We ran rev-vdW-DF2 on an adsorbed niobium cluster of 3 atoms on graphene (lowest form found, unreacted with the surface) (remark: the same calculation in r2SCAN+rVV10 missed its lab check; the program warned about an electronic state) and found that its E$_b$ = (E$_{slab}$ + n E$_{atom}$ − E$_{cluster}$/slab)/n is 4.21 eV.

When the gas-phase oxidative addition WCp2 + N2H4 → W(NH2)2Cp2 is calculated with ωB97M-V on a saddle from the learned potential OrbMol-v2 (remark: not checked against measurements; DFT didn't confirm this saddle; strong spin-orbit coupling is left out), the E$_{el}$(TS) − ΣE_el(isolated reactants) for the singlet path is 175.4 kJ mol⁻¹ and the relative electronic energy of the TS, triplet path, referenced to infinitely separated reactants is 186.5 kJ mol⁻¹.

When a bilayer of GaSe-type GaInS2 (S-Ga-In-S from the bottom) on HfSe2 in AbC AccA stacking (sites lettered from the bottom, anions in capitals, strained to a common lattice) is calculated with HSE06 on r2SCAN+rVV10 geometries (remark: not checked against measurements), the energy of the valence band top at the Gamma point measured from the vacuum level above is -6.448 eV, the layer-resolved VBM weight (layer 1, numbered bottom to top) is 100 %, the layer-resolved VBM weight (layer 2, numbered bottom to top) is 0.00 %, the E$_{CBM}$ at M w.r.t. the vacuum above the top surface is -5.251 eV, the CBM weight on layer 1 from the bottom is 99 % and the CBM weight on layer 2 from the bottom is 1 %.

We ran HSE06 on r2SCAN geometries on a Ga atom (neighbours O at 1.85, 1.85, 1.85 and 1.87 Å; nearest metal Ga at 2.94 Å; 2.57 Å from the defect) at an O vacancy (charge +2; the missing O was bonded to 3 Ga; nearest metals Ga at 2.2 Å, Ga at 2.6 Å, Ga at 2.6 Å, Ga at 3.1 Å and Ga at 3.2 Å) in a-InGaO (In:Ga = 1:2) (remark: such values missed their lab check; a learned potential made the glass; includes a lasting rearrangement of the glass) and found that its ⁷¹Ga QCC (C_Q) is 23.1 MHz and its asymmetry η$_Q$ of the quadrupole coupling tensor is 0.41.

We ran DD-r2SCAN on a Zn–vacancy defect pair (Zn$_\text{Al}$–Vac$_\text{Al}$) in aluminum nitride (AlN) (net spin 3 μB at charge -1 and 2 μB at charge -2) (remark: the spin is unsure; the pair isn't bound at some charges; such values missed their lab check) and found that its classical (Franck-Condon) emission energy for radiative electron capture at charge -1 is 3.07 eV, its optical ionization energy (vertical) for electron detrapping from charge -2 is 4.53 eV, its vertical optical emission energy, defect to valence band, charge -2 before capture is 2.12 eV and its E$_{abs}$ for hole photoemission to the valence band from q = -1 (vertical) is 3.58 eV.

When Ti(CH3CH(CH3)O)4 adsorbed on Si-terminated C54-TiSi2(111) precovered with 2.8 CH3CH(CH3)O per nm² (1.82 nm² cell) is calculated with rev-vdW-DF2 (remark: this method missed its lab check on clean surfaces; the surface itself rearranges; the search may have missed a lower arrangement of the layer; the clean surface was searched harder than the layer; it binds differently on the clean surface), the adsorption energy penalty vs. the clean surface (positive = weaker binding) is 0.94 eV.

When a Re-on-W substitution (Re$_\text{W}$) in 2H-tungsten diselenide (net spin 1 μB at charge 0 and 0 μB at charge -1) is calculated with DD-r2SCAN + one-dimensional multiphonon theory with HSE06 coupling (remark: such values missed their lab check badly, and real capture can be far faster), the σ$_n$ (direct multiphonon, 300 K, q = 0) is 5.4e-15 cm².

We ran r2SCAN on an O atom (bonded to 3 In; 3.88 Å from the defect) at an O vacancy holding one H (charge -1; as H on metal; the missing O was bonded to 4 In; nearest metals In at 2.0 Å, In at 2.2 Å, In at 2.3 Å, In at 2.4 Å and Zn at 3.3 Å) in amorphous In-Zn oxide (In:Zn = 5:1) (remark: not checked against measurements; a learned potential made the glass; it may ionize in a larger cell; metals trap two of the electrons, and in HSE06 such forms are almost never as stable as charge +1; without the cell's charged background, about 0.2 eV higher per unit of positive charge; with the core hole its sign may differ) and found that its O 1s binding energy shift in the initial-state approximation, relative to the O mean in the pristine film is -0.29 eV and its defect-induced initial-state shift in the O 1s binding energy of the same atom is 0.11 eV.

We ran r2SCAN on an O atom (bonded to 1 In and 2 Ga; to 2 In and 2 Ga without the defect; 2.17 Å from the defect) at an O vacancy (charge 0; the missing O was bonded to 2 In and 2 Ga; nearest metals In at 1.9 Å, Ga at 1.9 Å, Ga at 2.4 Å, In at 2.4 Å and In at 3.6 Å) in amorphous In-Ga-Zn oxide (In:Ga:Zn = 2:3:1) (remark: such values missed their lab check; a learned potential made the glass) and found that its nuclear quadrupole coupling constant C_Q of ¹⁷O is 5.43 MHz and its asymmetry η$_Q$ of the quadrupole coupling tensor is 0.42.

We ran PBEsol on Sr-Ge co-doped wurtzite AlN with 8.33% Sr and 8.33% Ge on the cation sites (stress-free, one quasi-random Al40Sr4Ge4N48 cell, uniform polarization reversal through the layered hexagonal structure) (remark: not checked against measurements) and found that its ΔE$_{sw}$ (switching barrier) is 273.3 meV per formula unit, its energy of the switched state relative to the initial state, with the dopant sites unchanged is 5.1 meV per formula unit and its ½ΔP on switching, c-axis component is 129.5 μC cm⁻².

When the reaction 15 NiSi2(s) + Ni(EtCp)2(g) → 16 NiSi(s) + 14 SiC(s) + 9 H2(g) is calculated with r2SCAN+rVV10//rev-vdW-DF2 (remark: this method missed its lab check, putting depositions too far uphill), the electronic reaction energy ΔE$_r$ is -8.69 eV, the reaction free energy at 200 °C with each gas at 1 bar is -13.90 eV, the reaction free energy at 300 °C with each gas at 1 bar is -14.57 eV and the reaction free energy at 400 °C with each gas at 1 bar is -15.25 eV.

When a Cu-on-Y substitution (Cu$_\text{Y}$) in bixbyite yttrium(III) oxide (charge -1, spin 1/2, on the Y site with 6 O at a mean 2.28 Å, about C1 symmetry, nucleus: O with 1 Cu at 2.05 Å and 3 Y at 2.24 to 2.33 Å, 2.05 Å from the atom with the most spin) is calculated with HSE06, the principal component of A(¹⁷O) with the smallest absolute value is -11.5 MHz, the ¹⁷O HFC principal value A$_{ii}$ (second largest in magnitude) is -11.6 MHz, the ¹⁷O A-tensor eigenvalue of largest magnitude is -34.9 MHz and the A$_{iso}$^core(¹⁷O) is 5.66 MHz.

We ran LAK + Landauer transport on Ni at the (21-31) twin boundary in hcp Ru (substituting for Ru, 3.21 solute atoms per nm²) (remark: the same calculation in r2SCAN missed its lab check on pure metals' clean boundaries; may not be converged) and found that its segregation-induced change in GB specific resistance is 0.039 fΩ m², its RA product is 0.817 fΩ m², its R̄ is 55.3 % and its ballistic Landauer conductance per unit area is 0.6772 ×10¹⁵ S/m².

We ran r2SCAN on an O–Y defect pair (O$_\text{F}$–Y$_\text{Ca}$) in α-calcium fluoride (charge 0, C3v symmetry, local vibrational mode: the 2nd highest of 2, 2-fold degenerate) (remark: may lie within the host's longitudinal optical band) and found that its harmonic frequency is 450 cm⁻¹ and its harmonic mode frequency computed with fewer finite displacements for comparison across exchange-correlation functionals is 452 cm⁻¹.

When the reaction O-H* + CoCp(CO)2 → O-Co(CO)2* + CpH (first ligand exchange) on hydroxylated α-Al2O3(0001), with 15.3 bridging OH per nm² (1.37 nm² cell) is calculated with r2SCAN+rVV10, the transition-state interatomic distance of the H–C bond made in the reaction is 1.23 Å, the transition-state interatomic distance of the Co–O bond made in the reaction is 2.36 Å, the d(O–H) at the TS (bond cleaved) is 1.43 Å, the TS bond length r(Co–C), shortest of 5 bonds broken in the reaction is 2.03 Å, the TS bond length r(Co–C), longest of 5 bonds broken in the reaction is 2.46 Å and the lower bound on ν‡ (imaginary mode, absolute value) is 437 cm⁻¹.

When an O atom (bonded to 3 Ga; 2.94 Å from the defect) at an O vacancy holding one H (charge +1; as H on metal; the missing O was bonded to 1 In and 2 Ga; nearest metals Ga at 1.7 Å, Ga at 1.8 Å, In at 2.6 Å, Ga at 3.3 Å and In at 3.7 Å) in a-InGaO (In:Ga = 1:5) is calculated with r2SCAN (remark: not checked against measurements; a learned potential made the glass; without the cell's charged background, about 0.2 eV higher per unit of positive charge; with the core hole its sign may differ), the O 1s binding energy shift in the initial-state approximation, relative to the O mean in the pristine film is 0.38 eV and the defect-induced initial-state shift in the O 1s binding energy of the same atom is 0.05 eV.

We ran HSE06-D3//r2SCAN+rVV10 on AsH$_3$ on bare beta-Si$_3$N$_4$(0001) (coverage 0.67 per nm², reacted: split into AsH (on N and Si), H (on Si) and H (on N), 2 As-H bonds opened) (remark: not checked against measurements; the surface is metastable, as it has a lower form; other products may be lower) and found that its reactive adsorption energy relative to the gas-phase molecule (negative = exothermic) is -3.97 eV.

We ran RPBE//rev-vdW-DF2 on the reaction 6 [AlH(CH3)2]2(g) + 1/2 [ScBr3]2(g) → Al3Sc(s) + 6 Al(CH3)3(g) + 3 Al(CH3)2Br(g) + 6 H2(g) (remark: this method missed its lab check, putting depositions too far uphill) and found that its electronic reaction energy ΔE$_r$ is 3.18 eV, its reaction free energy at 200 °C with each gas at 1 bar is -3.00 eV, its reaction free energy at 300 °C with each gas at 1 bar is -4.18 eV and its reaction free energy at 400 °C with each gas at 1 bar is -5.36 eV.

When Al/Al(111), single adatom at an A-type step with alternating Al and Ta edge atoms is calculated with r2SCAN+rVV10 (remark: this method missed its lab check on barriers; a lower route may have been missed; a lower site may have been missed; the adatom is metastable, as it's lower once it enters or rearranges the surface; the added element's arrangement is assumed), the diffusion barrier for hopping along the lower step edge is 0.944 eV.

We ran PBEsol on the band of the Hf-O stretch of OH bonded to Hf (mixed with the torsion of OH bonded to Hf; one mode per cell) at the reacting site before the step O-H* + InMe3 → O-InMe2* + CH4 on hydroxylated m-HfO$_2$($\bar{1}$11) with 2.3 terminal and 2.3 bridging OH groups per nm² (1.3 nm² cell) and found that its average length of the stretching bonds is 2.049 Å.

When an Al–C defect pair (Al$_\text{Si}$–C$_\text{N}$) in sinoite (disilicon dinitride oxide) (charge 0) is calculated with r2SCAN, the Bader charge of one N atom 3.7 Å from the defect center is -2.25 e and the Bader charge of one N atom 3.8 Å from the defect center is -2.30 e.

When the second TS of H$_3$PO$_4$-promoted hydrolytic Si–N bond scission in aqueous SiF$_3$-NHSi(NH$_2$)$_3$ (a molecular model of silicon nitride) (3 further explicit waters, etchant at 1 mol/L, associative path; at this point: H transfer) is calculated with ωB97M-V/SMD//B3LYP-D4, the Wiberg bond order between the central Si and the leaving N is 0.73, the q$_{IAO}$(central Si) is 1.98 e and the IAO charge q(N) of the leaving atom is -1.20 e.

When a self-supporting film (orientation (10$\bar{1}$1), thickness 0.78 nm) of tantalum disilicide (TaSi$_2$) (#180) (20 atomic layers, both faces Si-terminated and cut 0.67 Å above the next Si layer, 300 K, current along [1-210], by projection on atomic spheres) is calculated with r2SCAN, the fraction of the ballistic conductance carried by layer 19 from the top (Si) is 2.8 % and the fraction of the ballistic conductance carried by layer 20 from the top (Si) is 1.7 %.

We ran HISS on Sb on Si's site next to interstitial Si in diamond cubic Si (Fd-3m) (net spin 0 μB at charge +1 and 1 μB at charge 0, in a metastable form at charge +1 and 0) (remark: such values missed their lab check) and found that its E(q = +1, R$_{eq}$ of q = 0) − E(q = +1, R$_{eq}$ of q = +1) is 0.08 eV, its S (q = +1, from the q = 0 geometry) is 3.5, its effective phonon frequency ħΩ for charge state +1 in the +1/0 configuration coordinate diagram is 22 meV, its E(q = 0, R$_{eq}$ of q = +1) − E(q = 0, R$_{eq}$ of q = 0) is 0.07 eV, its S (q = 0, from the q = +1 geometry) is 3.4 and its effective phonon frequency ħΩ for charge state 0 in the +1/0 configuration coordinate diagram is 22 meV.